Computed values

| Formula | Space group | Case | Functional | Calculated band-gap energy [eV] | observed |
|---|---|---|---|---|---|
| HfTiO4 | Pmc21 | - | SCAN0 | 5.4 | HfTiO4 (orthorhombic, Pbcn): optical gap 3.42 eV (film, as deposited, indirect allowed transition, XPS Hf:Ti 0.48:0.52, optical absorption) |
| rhombohedral SnSi3 | R3m, rhombohedral | +1.6% equibiaxial strain in (0001) | QSGW | 0.9 | - |
| MgSO4 | F-43m | - | HSE06 hybrid DFT | 7.1 | - |
| rhombohedral BaCa2SeO6 | R-3, rhombohedral | +1% equibiaxial strain in (0001) | HSE06 hybrid DFT | 4.5 | - |
| rhombohedral Sc2InAl2N5 | R3m, rhombohedral | - | SOGGA | 0.8 | - |
| cubic Ca2AuSb | Fm-3m, cubic | - | revM11 | 3.7 | - |
| tetragonal Co3CuAl4 | P4/mmm, tetragonal | - | LAK | 0.0 | - |
| cubic K2NaBi | F-43m, cubic | - | HSEsol | 0.5 | - |
| monoclinic Cd3Zn2Se4Te | Cm, monoclinic | P = 4 GPa | HSE06 hybrid DFT | 1.7 | - |
| rhombohedral ZnAl2HfO6 | R3, rhombohedral | - | DD-r2SCANH | 7.4 | - |
| rock-salt PbSe | Fm-3m | +4.5% shear strain between [110] and [001] | GW (G0W0 from HSE06) | 0.6 | unstrained PbSe (rocksalt, Fm-3m): band gap 0.26 eV (direct) |
| full-Heusler MnFe2Si | - | +2.4% shear, axes [110] and [001] | DFT (PBEsol) | 0.0 | - |